{"formula": "Sc3Zn2Al2", "sg": "C2/m", "xc": "r2SCAN", "mean Bader charge (Sc) [e]": 1.32, "mean Bader charge (Zn) [e]": -1.30, "mean Bader charge (Al) [e]": -0.68}
{"formula": "Pd2CuAg3", "sg": "P-1", "xc": "r2SCAN", "field gradient Vzz (Cu) [×10²¹ V/m²]": -1.10, "field gradient's asymmetry (Cu)": 0.80, "quadrupole coupling size (Cu) [MHz]": 5.87, "highest NQR line (Cu) [MHz]": 3.23}
{"formula": "scandium tungstate", "sg": "Pbcn", "xc": "r2SCAN", "nearest neighbours (W–O) [Å]": 1.77, "nearest neighbours (Sc–O) [Å]": 2.07}
{"formula": "Ba2SmRuO6", "sg": "Fm-3m", "xc": "HSE06", "remark": "4f levels left out", "calculated band gap [eV]": 2.2}